Calculated properties

the RPA on formation and cohesion (on r2SCAN's orbitals) run on LaSnBi (space group Cmcm, No. 63) (remark: from white Sn) finished: RPA energy of formation ΔE_f = -0.82 eV atom⁻¹
r2SCAN run on YNbGe (space group P4/nmm, No. 129) finished: formation enthalpy = -0.76 eV atom⁻¹
r2SCAN+U run on CuMn₂O₆ (space group Pnnm, No. 58) finished: B_0 = 186 GPa
r2SCAN+rVV10 run on LiIO₄·3H₂O (space group P6₃mc, No. 186) finished: modulus of elasticity in shear = 16 GPa, Young modulus = 41 GPa
r2SCAN run on Ni₅Si₂ (space group Cccm, No. 66) finished: modulus of elasticity in shear = 62 GPa, Young modulus = 171 GPa
r2SCAN run on Ba2In7 (space group P-3m1) finished: magnetic moment = 0.00 Bohr magnetons per atom
r2SCAN run on D019 WCo₃ (space group P6₃/mmc, No. 194), (0001) surface plane finished: surface energy per unit area = 2.81 J m⁻²
r2SCAN run on FeRh₆B₃ (space group Cmc2₁, No. 36) finished: crystal density = 10.20 g/cc, ΔE vs. competing phases = 60 meV atom⁻¹, atomization energy per atom = 5.86 eV atom⁻¹, total DOS at the Fermi energy = 0.69 per eV per atom
r2SCAN run on Cu₄MnS₄ (space group P4̄3m, No. 215) finished: B_0 = 79 GPa
r2SCAN run on Cs₂P₃ (space group Fmmm, No. 69), (011) surface plane finished: surface energy per unit area = 0.21 J m⁻²
HSE06 run on Sr₂P₂Se₆ (space group P2₁/c, No. 14) finished: calculated lowest direct bandgap = 3.23 eV, crystal density = 4.29 g/cc, ΔE vs. competing phases = -137 meV atom⁻¹
r2SCAN run on Ba₂TaO₄ (space group I4/mmm, No. 139) finished: volume = 16.0 A^3/atom
r2SCAN run on Ag₂SnSe₂S (space group Cmc2₁, No. 36) finished: modulus of elasticity in shear = 12 GPa, Young modulus = 33.3 GPa
r2SCAN+rVV10 run on ZnSnAsP (space group Cc, No. 9), (111) surface plane finished: surface energy per unit area = 0.96 J m⁻²
r2SCAN run on Sc₃Ir₂ (space group P3̄m1, No. 164) finished: formation enthalpy = -0.93 eV atom⁻¹
r2SCAN run on Fe₂BiO (space group I4₁/amd, No. 141) finished: crystal density = 7.88 g/cc, ΔE vs. competing phases = 403 meV atom⁻¹, atomization energy per atom = 3.93 eV atom⁻¹, total DOS at the Fermi energy = 0.45 per eV per atom